Calculated properties

r²SCAN+rVV10 gives V(NMe2)4 adsorbed on α-cristobalite SiO2(101) with 4.9 single silanols per nm² (undissociated, 0.61 molecules/nm²) (remark: at best metastable, as a reacted form is lower in r2SCAN+rVV10) an adsorbate charge state from Bader charge analysis (net charge, electron gain negative) of 0.11 e, a vacuum level shift ΔE_vac due to adsorption of -0.66 eV and an absolute value of the Hirshfeld magnetic moment on the adsorbate of 1.05 μ_B.
r²SCAN+rVV10 gives ethanethiol inhibitor adsorbed on uncovered Pt(111) (undissociated, 0.94 molecules/nm²) an adsorbate charge state from Bader charge analysis (net charge, electron gain negative) of 0.33 e and a Φ(with adsorbate) − Φ(without adsorbate) of -1.19 eV.